According to MACE-MPA-0 (machine-learned potential), Sc₂InGaO₆ (#187) has a c44 of 79.81 GPa, a Voigt-Reuss-Hill Poisson ratio ν_VRH of 0.329, an aggregate compressional wave velocity VP of 7.048 km/s, a polycrystalline transverse sound velocity of 3.561 km/s and an elastic Debye temperature θD of 513.4 K. According to MACE-MPA-0 (machine-learned potential), Sc₄CuAgAl₂ (#123) has a c44 of 71.33 GPa.